Simulation summary

Q: What does PET-OMAD-S (machine-learned potential) give for V2H (No. 21)?
A: The formation energy is -0.20 eV atom⁻¹.

Q: What does r2SCAN+D3(BJ)-ATM give for NbOIBr (No. 1)?
A: The cell volume per atom is 25.8 Å3/atom.

Q: What does r²SCAN give for Cu2HgSnS2Se2 (No. 5)?
A: The cell length a is 12.55 Å, the length of lattice vector b is 5.716 Å, the c is 5.731 Å, the density ρ is 6.045 g/cm3, the mean distance to the closest neighbouring atom is 2.384 Å and the β (conventional cell) is 116.7 °.

Task: estimate the PET-OMAD-S (machine-learned potential) result for MgPb2S2Se (I4/mmm).
Answer: formation energy -0.77 eV atom⁻¹

Task: estimate the HSE result for orthorhombic VIr.
Answer: average DOS within approximately ±0.2 eV of the Fermi level 0.145 states/eV per atom

Q: What does WC give for Cs2TlCl3 (No. 71) ((001) in-plane biaxial strain of +1.5%)?
A: The calculated minimum direct band gap is 4.057 eV.

Q: What does GGA-PBEsol give for VCrB4 (No. 47)?
A: The cell volume per atom is 7.6 Å3/atom.

Task: estimate the r²SCAN result for AlIn3S2Se4 (No. 1).
Answer: static dielectric constant κ 10.7

Task: estimate the r²SCAN result for Tl2SnMg2Te4 (No. 12) (remark: without LO-TO splitting).
Answer: ω_max(Γ) 277 cm⁻¹

Q: What does HSE give for Ni5Pd3Ag2 (No. 5) (remark: doubtful: the cell isn't fully relaxed)?
A: The net spin moment is 0.51 μB/atom.

Task: estimate the N12 result for LuInSe2 (No. 160).
Answer: calculated band-gap energy 0.42 eV

Q: What does GGA-PBEsol give for CuHg2InTe4 (No. 8)?
A: The formation energy is -0.16 eV atom⁻¹.

Task: estimate the GGA-PBEsol result for Hg5S2Se3 (No. 119).
Answer: C44 21.59 GPa, Voigt-Reuss-Hill Poisson ratio ν_VRH 0.378, longitudinal wave velocity of the polycrystalline aggregate 3.063 km/s, vt (polycrystal) 1.356 km/s and θD from the mean sound velocity 151.1 K

Q: What does evGW0@r2SCAN give for SnSi3O8 (No. 65)?
A: The calculated minimum direct band gap is 6.425 eV.

Task: estimate the GGA-PBEsol result for RbLaTl2Br6 (No. 146).
Answer: directionally averaged hole effective mass (harmonic mean) 1.191 m0

Task: estimate the GGA-PBEsol result for In2Te (Cmcm).
Answer: cell volume per atom 29.4 Å3/atom